Simulation summary

* an antiparallel bilayer of SnSe2 midway between AbC AcB and AbC BaC stacking, under a vertical pressure of 8 GPa, sites lettered from the bottom, anions in capitals: r2SCAN+rVV10 (remark: not checked against measurements) enthalpy relative to the AbC AcB stacking configuration 97.56 meV per unit cell, interlayer gap Δz between the interfacial atomic planes 2.513 Å
* antiparallel bilayer of ZrSe2 with its upper layer shifted 5/12 of the cell's long diagonal from AbC CbA stacking, under a vertical pressure of 1 GPa, sites lettered from the bottom, anions in capitals, AbC AcB is at 1/3: r2SCAN+rVV10 (remark: not checked against measurements) enthalpy relative to the AbC AcB stacking configuration 10.82 meV per unit cell, interlayer gap Δz between the interfacial atomic planes 3.064 Å, electrostatic potential of the top vacuum region relative to the bottom one 50.9 mV